Simulation summary

formula & symmetry & case & method & remark & result \\
\hline
single Ru adatom on one pseudomorphic layer of Pd grown on Cu(100) & - & - & r2SCAN+rVV10 & this method missed its lab check on metal adatoms; the adatom is metastable, as it's lower once it enters or rearranges the surface; the adatom is partly embedded, or the surface buckles under it; the added element's arrangement is assumed & adsorption energy from the free atom (negative if bound) -4.191 eV \\
a-HfO₂ (6.7 OH/nm²) & - & reaction O-H* + MoCl5 → O-MoCl4* + HCl at a full inhibitor layer of butylphosphonic acid (bound by BuPO3H2 + OH* → PC4H10O3* + H2O; 3.3 per nm²), in-plane cell area 1.19 nm² & rev-vdW-DF2//r2SCAN+rVV10 & not checked against measurements; a higher saddle may lie on the way; an unconfirmed saddle; one patch of a glass that a learned potential made & transition-state energy (relative to the separated reactants) 0.48 eV; activation barrier (from the adsorbed state) 1.00 eV; shift of the transition-state energy by the inhibitor (inhibited less uninhibited surface, each at its best site) 2.12 eV \\
dissociation of gaseous Pt(CO)₂(OH₂) into Pt(CO)(OH₂) and CO & - & - & ωB97M-V//ωB97X-D3(BJ) & not checked against measurements & bond dissociation energy at 0 K 0.85 eV \\
formation of Al(Cp)* and N(CH₃)₂* from Al(N(CH₃)₂)(Cp)* over the mixed Al/Ni-terminated (110) facet of NiAl & - & - & RPBE//rev-vdW-DF2 & this method puts whole depositions too far uphill & reaction energy (each species adsorbed separately) 0.17 eV \\
F on O's site in amorphous InGaZnO4 (cooled at 270 K/ps) & - & at an O site originally bonded to Ga at 1.89 Å, Zn at 2.04 Å, Zn at 2.04 Å, Zn at 2.10 Å & HSE06 (relaxed in HSE06) & a learned potential made the glass; not checked against measurements; one site in one model; may include the glass's own relaxation; includes a lasting rearrangement of the glass & transition level below conduction band (+1/-1) -0.64 eV \\
ion-pair production in the gas phase (e + PtBr₂ → PtBr⁺ + Br⁻ + e) & - & - & r2SCAN-D4//ωB97X-D3(BJ) & not checked against measurements & thermochemical threshold energy at 0 K 9.47 eV \\
ruthenium metal & P6₃/mmc & under hydrostatic tension & r2SCAN meta-GGA & - & volume change (at 0.8% mean linear strain) 2.4 %; volume change (at 2% mean linear strain) 6.1 %; volume change (at 4% mean linear strain) 12.5 %; volume change (at 6% mean linear strain) 19.1 %; volume change (at 8% mean linear strain) 26.0 % \\
wurtzite AlN with Be on 8.33% of the cation sites and Hf on 8.33% of the cation sites & - & stress-free, one quasi-random Al40Be4Hf4N48 cell & r2SCAN meta-GGA & not checked against measurements & lattice constant a 3.136 Å; lattice constant c 4.955 Å \\
bare Mo(110) slab & - & Si atom (bonded to N and 3 C; one of 2 alike) of intact adsorbed SiMe3(NHSiMe3), coverage 0.89 × 10¹⁴ cm⁻² & RPBE ΔSCF on r2SCAN+rVV10 geometries & its lab check passed, but had no case like this; the hole is probably overscreened in this small cell & core-level Si 2p3/2 binding energy (from the Fermi level, calibrated to one measured line) 101.21 eV \\
rutile titania & - & Hᵢ-Hᵢ pair, charge +2, C1 symmetry, atom: one of the defect's two H, with 1 O as neighbours & r2SCAN meta-GGA & the perfect host has unstable modes in r2SCAN & single-atom (Einstein) wavenumber (stiffest axis, with all other atoms held) 3390 cm-1; single-atom (Einstein) wavenumber (middle axis, with all other atoms held) 1047 cm-1; single-atom (Einstein) wavenumber (softest axis, with all other atoms held) 750 cm-1 \\
amorphous In-Ga-Zn oxide (In:Ga:Zn = 4:2:3) & - & Zn atom (bonded to 4 O; 3.20 Å from the defect) at an O vacancy (charge 0; the missing O was bonded to 1 In and 2 Ga; nearest metals Ga at 1.5 Å, In at 1.7 Å, Ga at 2.9 Å, In at 3.0 Å and Zn at 3.2 Å) & r2SCAN meta-GGA & such values missed their lab check; a learned potential made the glass & quadrupole coupling C_Q of ⁶⁷Zn 20.0 MHz; field-gradient asymmetry η 0.42 \\
AlN(0001), with OH on three in four of the top Al atoms and H2O on the rest & - & - & r2SCAN+rVV10 & the slab has an unscreened polarization field; this level lies at the slab's back; the surface is metastable, as it has a lower form; a thin slab's edges, which may be those of its other face & conduction band minimum relative to the vacuum level -3.39 eV \\
transfer of PF₃ from adsorbed Rh(PF₃) to the Rh(211) surface, leaving a Rh adatom & - & - & rev-vdW-DF2 & this method puts whole depositions too far uphill & reaction energy (each species adsorbed separately) -0.07 eV \\
the reaction Ir(MeCp)(cod)* + H* → Ir(cod)* + MeCpH* on Ir(211) & - & MeCpH: 1-methylcyclopentadiene, cod: 1,5-cyclooctadiene & harmonic transition-state theory on optB88-vdW//rev-vdW-DF2 & the same calculation in rev-vdW-DF2 missed its lab check on barriers; a much lower path may exist & log10 of the forward rate constant in s⁻¹ (200 °C, per site at unit coverages) -1.4; log10 of the forward rate constant in s⁻¹ (300 °C, per site at unit coverages) 1.3; log10 of the forward rate constant in s⁻¹ (400 °C, per site at unit coverages) 3.1; log10 of the backward rate constant in s⁻¹ (300 °C, per site at unit coverages) -10.4 \\
amorphous SiO₂ slab bearing 4.1 surface Si-CH₃ groups per nm² & - & (dimethylamino)trimethylsilane adsorbed, in-plane cell area 1.45 nm² & ωB97M-V//r2SCAN+rVV10 & not checked against measurements; one patch of a glass that a learned potential made; the slab may have a lower form & molecular adsorption energy (negative if bound) -0.68 eV \\
Al₂O₃/Al₀.₂₅Ga₀.₇₅N(0001) & - & O atom (bonded to 3 Al at 1.71 to 1.87 Å; 2.7 Å from the defect's centre; 5.2 Å into the amorphous Al2O3 from the interface at the Ga face (0001) of Al0.25Ga0.75N) at an O vacancy (charge +1; spin moment 1 μB; 3.2 Å into the amorphous Al2O3 from the interface at the N face (000-1) of Al0.25Ga0.75N) in a stack & PBEsol ΔSCF on HSE06 geometries & atoms' shifts narrowly missed their lab check; one small model of the interface; the glass has partly ordered & initial-state part of the O 1s shift (relative to the mean line inside the amorphous Al2O3 without the defect) 0.74 eV; final-state (screening) part of the O 1s shift (relative to the mean line inside the amorphous Al2O3 without the defect) 0.07 eV \\